1. monoclinic hafnium dioxide, Pb at the Hf position (Pb_Hf), net charge -2 e: DFT-r2SCAN (remark: such values missed their lab check) O 1s binding energy shift relative to defect-free bulk in the initial-state approximation (single atom 4.6 Å from the defect centre) -0.67 eV
2. α-quartz SiO2 in P3221, Hf on Si's site next to P on Si's site, charge +1: DFT-r2SCAN (remark: such values missed their lab check) O 1s binding energy shift relative to defect-free bulk in the initial-state approximation (single atom 0.6 Å from the defect centre) 1.94 eV, O 1s binding energy shift relative to defect-free bulk in the initial-state approximation (single atom 2.3 Å from the defect centre) 2.31 eV, O 1s binding energy shift from the defect-free crystal in the initial-state approximation, for one atom 2.6 Å from the defect centre (lower value of 2 site types at this distance) 0.56 eV, initial-state ΔE_B(O 1s) w.r.t. perfect crystal (one atom at r = 2.6 Å from defect center, higher-valued of 2 site types at this r) 2.35 eV, O 1s binding energy shift from the defect-free crystal in the initial-state approximation, for one atom 2.9 Å from the defect centre (lower value of 2 site types at this distance) 0.53 eV, initial-state ΔE_B(O 1s) w.r.t. perfect crystal (one atom at r = 2.9 Å from defect center, higher-valued of 2 site types at this r) 2.28 eV
3. HfZrO4 in Pc, C on O's site next to interstitial H, polar orthorhombic phase, Hf and Zr in alternate (001) planes, charge -3, on the O site with 2 Hf at 2.13 to 2.25 Å and 2 Zr at 2.13 to 2.26 Å: DFT-r2SCAN (remark: such values missed their lab check) O 1s binding energy shift relative to defect-free bulk in the initial-state approximation (single atom 3.6 Å from the defect centre) -0.35 eV, O 1s binding energy shift from the defect-free crystal in the initial-state approximation, for one atom 3.7 Å from the defect centre (lower value of 2 site types at this distance) -0.58 eV, initial-state ΔE_B(O 1s) w.r.t. perfect crystal (one atom at r = 3.7 Å from defect center, higher-valued of 2 site types at this r) -0.41 eV, O 1s binding energy shift relative to defect-free bulk in the initial-state approximation (single atom 4.0 Å from the defect centre) -0.66 eV
4. monoclinic zirconium oxide in No. 14, complex formed by Al at the Zr position and interstitial H (Al_Zr–H_i), net charge 0 e: DFT-r2SCAN (remark: such values missed their lab check) O 1s binding energy shift relative to defect-free bulk in the initial-state approximation (single atom 3.0 Å from the defect centre) -0.05 eV, O 1s binding energy shift relative to defect-free bulk in the initial-state approximation (single atom 3.1 Å from the defect centre) 0.05 eV, O 1s binding energy shift from the defect-free crystal in the initial-state approximation, for one atom 3.2 Å from the defect centre (lower value of 2 site types at this distance) -0.01 eV, initial-state ΔE_B(O 1s) w.r.t. perfect crystal (one atom at r = 3.2 Å from defect center, higher-valued of 2 site types at this r) 0.08 eV, O 1s binding energy shift relative to defect-free bulk in the initial-state approximation (single atom 3.5 Å from the defect centre) 0.08 eV